Calculated properties

Calculations on KB2BiO6 [R-3] (lattice fixed to that of KB2SbO6) with HSE06 yield a calculated E_g^dir of 4.064 eV.

With HSE06, we obtain for Zn2PbCs2O4 [C2/m] a calculated E_g^dir of 2.993 eV.

With HSE06, we obtain for SiGe [P3m1] (+3% biaxial strain in the (0001) plane) a calculated E_g^dir of 0.680 eV, an energy relative to the unstrained structure of 23.92 meV atom⁻¹ and an average in-plane normal stress (+ tensile, − compressive) of 5.655 GPa.

Calculations on InZn2AgSe4 [I-42m] (under biaxial strain of -4.5% in the (001) plane) with SCAN0 yield a calculated E_g^dir of 2.309 eV, an energy relative to the unstrained structure of 21.42 meV atom⁻¹ and an average in-plane normal stress (+ tensile, − compressive) of -3.127 GPa.